the reaction MoO2Cl2* → MoOCl2* + O* on Mo(111) was studied in rev-vdW-DF2 (remark: it probably has a faster way to split), where its Mo-O distance in the transition state (breaking bond) equals 2.74 Å, its magnitude of the transition state's imaginary frequency (rigid slab) equals 155 cm-1, its net Bader charge on the adsorbate in the transition state equals -2.32 e and its zero-point correction to the forward barrier equals -0.03 eV.
Within r²SCAN+rVV10, the reaction O-H* + MoF6 → O-MoF5* + HF at a full inhibitor layer of acetic acid (bound by AcOH + OH* → C2H3O2* + H2O; 5.4 per nm²), less one molecule per cell, on amorphous Al2O3 surface bearing 7.2 OH groups per nm² (in-plane cell area 1.11 nm²) (remark: one patch of a glass that a learned potential made; the reference layer relaxed to a lower form; the slab has a lower form) is found to have a Bader charge of the reacting O atom at the transition state of -1.41 e, a Bader charge of the reacting H atom at the transition state of 0.68 e, a Bader charge of the reacting Mo atom at the transition state of 3.13 e and a Bader charge of the reacting F atom at the transition state of -0.69 e.
Within ωB97M-V/SMD//B3LYP-D4, the first intermediate in the aqueous cleavage of the Si-N bond of SiH(NH2)2-NHSiH3 (a cluster model of hydrogen-rich nitride or polysilazane) by HF2⁻ (3 further explicit waters, etchant at 1 mol/L, associative path; at this point: adduct) is found to have a Si-N Wiberg bond order (bond to the leaving group) of 0.76, an intrinsic atomic orbital charge on the central Si of 1.55 e, an intrinsic atomic orbital charge on the leaving N of -1.19 e and a Si-F Wiberg bond order (new bond) of 0.46.
Within ωB97X-D3(BJ), the transition state for the oxidative addition reaction Co(CO)3 + HI → CoHI(CO)3 in the gas phase (along the doublet reaction coordinate) is found to have a magnitude of the imaginary frequency of 412 cm-1, a total Hirshfeld charge on the first reactant's atoms of -0.14 e and a net spin population on the first reactant's atoms of 0.99.
Cp adsorbed on Ni/Si-terminated NiSi(010) (axes b < a < c) was studied in RPBE//rev-vdW-DF2 (remark: the same calculation in rev-vdW-DF2 missed its lab check), where its formation energy (against CH4(g) and H2(g)) equals 5.84 eV.
the gas-phase reaction GeMe3(OEt) → GeMe2(OEt) + Me was studied in PBE0-D3(BJ), where its Ge-C distance to the leaving ligand in the reactant equals 1.946 Å, its total Wiberg-Mayer bond order to the leaving ligand equals 0.88, its relaxed force constant of the bond that breaks equals 258 N/m, its Bader charge on the leaving ligand in the reactant equals -0.39 e and its electronic dissociation energy to unrelaxed fragments equals 374 kJ/mol.
An O atom (bonded to 4 Zn; 2.94 Å from the defect) at an O vacancy (charge +2; the missing O was bonded to 1 In, 1 Ga and 1 Zn; nearest metals Zn at 2.0 Å, In at 2.3 Å, Ga at 2.9 Å, Zn at 3.2 Å and Ga at 3.3 Å) in amorphous InGaZnO4 of low density (4.75 g/cm³) was studied in DFT-r2SCAN (remark: not checked against measurements; a learned potential made the glass; without the cell's charged background, about 0.2 eV higher per unit of positive charge; with the core hole its sign may differ), where its initial-state O 1s binding-energy shift (relative to its element's mean in the defect-free film) equals 0.26 eV and its initial-state O 1s binding-energy shift (relative to the same atom without the defect) equals 0.32 eV.
Within DFT-r2SCAN, an O atom (bonded to 3 In and 1 Ga; 3.59 Å from the defect) at interstitial H (charge +1; as a hydroxyl; nearest metals Ga at 2.5 Å, Ga at 2.6 Å, In at 2.7 Å, In at 2.8 Å and In at 2.9 Å) in In-Ga-O in the amorphous phase (In:Ga at. ratio 2:1) (remark: not checked against measurements; a learned potential made the glass; without the cell's charged background, about 0.2 eV higher per unit of positive charge; with the core hole its sign may differ) is found to have an initial-state O 1s binding-energy shift (relative to its element's mean in the defect-free film) of -0.05 eV and an initial-state O 1s binding-energy shift (relative to the same atom without the defect) of 0.07 eV.
An O atom (bonded to 4 In at 2.16 to 2.32 Å) (the lower in coupling of 2 such) in In-Zn-O in the amorphous phase (In:Zn at. ratio 5:1) (defect-free quenched configuration #2) was studied in r²SCAN with semicore states (remark: such values missed their lab check; a learned potential made the glass), where its quadrupole coupling C_Q of ¹⁷O equals -2.99 MHz.
Within ωB97M-V/SMD//B3LYP-D4 with no outer waters, the aqueous conversion of [GeF5(H2O)]⁻ (octahedral, singlet) to [GeF5]⁻ (trigonal bipyramidal, singlet) (balanced by liquid water) (remark: not checked against measurements) is found to have a standard Gibbs energy change at 25 °C of 17.4 kJ/mol.
Within DFT-HSE06, monoclinic (P21/c) ZrO2 with La on 3.12% of the cation sites, Ga on 3.12% of the cation sites and compensating vacancies on 1.56% of the O sites (stress-free, one quasi-random Zr30LaGaO63 cell) (remark: not checked against measurements) is found to have a calculated band gap (counting any defect levels) of 5.0 eV.
A Ga atom (bonded to 4 O; 2.59 Å from the defect) at interstitial H (charge -1; as a hydroxyl; nearest metals Zn at 2.6 Å, Zn at 2.6 Å, Ga at 2.6 Å, Ga at 2.6 Å and In at 2.9 Å) in amorphous oxide with a metal composition of In:Ga:Zn = 1:1:2 was studied in LAK on r²SCAN geometries (remark: such values missed their lab check; a learned potential made the glass; metals trap two of the electrons, and in HSE06 such forms are almost never as stable as charge +1; includes a lasting rearrangement of the glass), where its quadrupole coupling C_Q of ⁷¹Ga equals 18.3 MHz.
the gas-phase ion-pair formation e⁻ + BMe(NMe2) → BMe⁺ + NMe2⁻ + e⁻ was studied in CCSD(T)//ωB97X-D3(BJ) (remark: not checked against measurements), where its thermochemical threshold energy at 0 K equals 12.41 eV.
monoclinic (P21/c) Hf0.5Zr0.5O2 with Co on 9.38% of the cation sites and compensating vacancies on 4.69% of the O sites (stress-free, one quasi-random Zr15Hf14Co3O61 cell) was studied in HSE06 on r²SCAN+rVV10 geometries (remark: not checked against measurements), where its highest filled level relative to the polar Pca21 phase's (aligned at the anions) equals -0.20 eV and its lowest empty level relative to the polar Pca21 phase's (aligned at the anions) equals 0.19 eV.
Within rev-vdW-DF2, a single As_Si defect 1.5 Å beneath the Si-terminated IrSi(011) surface (cell edges b₀ < a₀ < c₀) (remark: this method missed its lab check on pure metals; reference state: a whole plane shifted sideways, so it may depend on the slab's size) is found to have a segregation energy (from the like site 4.5 Å deep, negative if this site is favored) of -0.01 eV.
Within DFT-PBEsol, the band of the bend of SiH bonded to Ge and two Si (2 modes per cell) at the reacting site after the step H* + H* → H2(g) (with one atom from each of two neighbouring top atoms that aren't dimerised (SiH-H and GeH-H); each site atom also has an outer H) on Si(001)-(2×1):H surface (2.4 nm² per periodic cell) (remark: the product may have lower forms) is found to have a harmonic wavenumber (intensity-weighted mean) of 586 cm-1.
Within r²SCAN+rVV10, an Li adatom on a free-standing 1H-MoS2 monolayer with a single top-side S vacancy, biaxially stretched by 2% (adsorbed from above) is found to have a Bader charge of Li of 0.91 e, a Hirshfeld moment of Li of 0.01 μB, a net spin moment of 1 μB, a shortest Li-S distance of 2.59 Å and a shortest Li-Mo distance of 2.95 Å.
Within DFT-PBEsol, S substituting for Mo at the coincidence interface of tetragonal MoSi2(110) with Ti(0001) (areal solute density 1/0.71 nm⁻², commensurate 4:9 surface cells, θ = 0.1°, ε(Ti) = 2.8%, 2.5%) (remark: the same calculation in r2SCAN missed its lab check; an idealized interface, with no sites tried inside the Ti; the conductor would break within itself first) is found to have a Rice-Wang change in the work of separation per solute atom (negative if embrittling) (solute on the MoSi2 fracture surface) of -1.07 eV.
splitting of chemisorbed HCHO into adsorbed HCO and a hydrogen adatom on Si-terminated MoSi2(112) with the tetragonal structure was studied in r²SCAN+rVV10//rev-vdW-DF2 (remark: the same calculation in rev-vdW-DF2 missed its lab check), where its activation barrier from the adsorbed reactant equals 1.24 eV and its energy of the transition state relative to the gas-phase reactant equals -0.78 eV.
gaseous FeH2(CO) (name: carbonyldihydridoiron) was studied in ωB97M-V//ωB97X-D3(BJ) (remark: a ground state's spin is unsure; not a one-electron transition, so may not be a spectrum's first strong band), where its change in the anion's energy on relaxing from the neutral's geometry equals -0.45 eV.
Within PBEsol ΔSCF on r²SCAN+rVV10 geometries, a surface O atom (bonded to H, and to C of the adsorbate; accepting an H bond from O, donating an H bond to O; 0.6 Å above the adsorbate-free surface's top heavy atom) beside reacted CH2 (turned into CH3O (with OH from the slab, on Si)) on α-quartz SiO2(0001) surface at a geminal hydroxyl coverage of 9.7 nm⁻² (adsorbed at an areal density of 0.70/nm²) (remark: its lab check passed, but had no case like this; other products may be lower) is found to have a core-level O 1s binding energy (from the vacuum level of the adsorbate-free surface, calibrated to one measured line) of 538.64 eV and a core-level O 1s binding-energy shift (relative to the substrate's own line) of 0.66 eV.
Within r²SCAN-D4//ωB97X-D3(BJ), the gas-phase dissociative ionization e⁻ + GeMe(SiH3) → GeMe + SiH3⁺ + 2 e⁻ (remark: not checked against measurements) is found to have a thermochemical threshold energy at 0 K of 10.60 eV.
Gd,Si-codoped polar orthorhombic (Pca2_1) HfO2 with Gd on 12.5% and Si on 6.25% of the cation sites and compensating vacancies on 3.12% of the O sites (no applied stress, one SQS realization with cell contents Hf26Gd4Si2O62) was studied in DFT-r2SCAN (remark: not checked against measurements; the polar phase is strongly distorted), where its mean optical permittivity equals 4.43.
Within HSE06 on r²SCAN geometries, the F-43m phase of InP with C-for-P substitution at 6.25% of the P positions (doping level 1.2×10²¹ cm⁻³) (periodically repeated neutral impurity, at the pure host's r2SCAN+rVV10 lattice constants, SOC not included) (remark: not checked against measurements) is found to have a Fermi level below the valence band edge of 0.279 eV and a Fermi level below the conduction band edge of 1.449 eV.
Measurements on YCo2B2 (I4/mmm) find a = 3.561 Å (298 K). YCo2B2 (I4/mmm) was studied in RPBE, where its lattice constant a equals 3.5703 Å and its lattice constant c equals 9.5142 Å.
N on O's site in amorphous In-Ga-Zn oxide (In:Ga:Zn = 5:1:6) (at an O site originally bonded to Zn at 1.99 Å, In at 2.05 Å, Zn at 2.12 Å, In at 2.31 Å) was studied in DD-PBE0 (remark: a learned potential made the glass; not checked against measurements, and a related check on crystals missed; one site in one model), where its transition level below conduction band (+1/-1) equals 0.91 eV and its transition level above valence band (+1/-1) equals 2.05 eV.
Within rev-vdW-DF2, SiICH3 adsorbed on Si-terminated TaSi2(10-12) (remark: this method missed its lab check; some starts fell apart, so it may be short-lived) is found to have a formation energy (against CH4(g), SiH4(g), HI(g) and H2(g)) of -1.25 eV.
Within DFT-PBEsol, polar orthorhombic (Pca21) HfO2 with Gd on 12.5% of the cation sites and Nb on 12.5% of the cation sites (no applied stress, one SQS realization with cell contents Hf24Gd4Nb4O64) (remark: not checked against measurements) is found to have a mean optical permittivity of 5.35.
(111) cleavage with H occupying interstitial sites on the fracture plane in Cu (Fm-3m) (H coverage 6.03 atoms nm⁻² or 1 per 3 primitive 1×1 cells, no net cell charge, cleavage through a 2.06 Å interlayer gap) was studied in DFT-r2SCAN (remark: not checked against measurements), where its change in the rigid work of separation per H atom (from the pure crystal's) equals -0.66 eV, its peak traction (in rigid separation) equals 19.3 GPa and its relative change in the peak traction (from the pure crystal's) equals -12.8 %.
An O atom (of a hydroxyl; neighbours Zn at 1.92 Å (which has 4 O), Zn at 2.03 Å (4 O), Zn at 2.14 Å (4 O); H at 0.993 Å; 0.99 Å from the defect) at interstitial H (charge -1; as a hydroxyl; nearest metals Zn at 2.4 Å, Zn at 2.4 Å, Zn at 2.6 Å, Zn at 2.6 Å and Zn at 2.7 Å) in Ga-Zn-O in the amorphous phase (Ga:Zn at. ratio 1:5) was studied in DFT-r2SCAN (remark: such values missed their lab check; a learned potential made the glass; metals trap two of the electrons, and in HSE06 such forms are almost never as stable as charge +1; includes a lasting rearrangement of the glass), where its quadrupole coupling C_Q of ¹⁷O equals -4.99 MHz and its field-gradient asymmetry η equals 0.75.
Within r²SCAN+rVV10, tetragonal (P42/nmc) ZrO2 with Si on 12.5% of the cation sites, with the dopants filling adjacent cation planes in turn, normal to the polar phase's c axis (stress-free, Zr28Si4O64 cell) (remark: the tetragonal cell is distorted, and is tetragonal only on average) is found to have a density of 5.801 g/cm³ and an effective polar phonon frequency of 268 cm-1.
Within r²SCAN + Boltzmann transport with a constant relaxation time, hcp Zn (P63/mmc) (r2SCAN structure) (remark: this method missed its lab check on Hall coefficients for a constant mean free path; a component's sign depends on the scattering that is assumed) is found to have an ordinary weak-field Hall coefficient at 295 K (negative if electron-like) (field along a) of -0.534 ×10⁻¹⁰ m³/C, an ordinary weak-field Hall coefficient at 295 K (negative if electron-like) (field along c) of 2.07 ×10⁻¹⁰ m³/C and an ordinary weak-field Hall coefficient at 295 K (negative if electron-like) (averaged over directions) of 0.334 ×10⁻¹⁰ m³/C.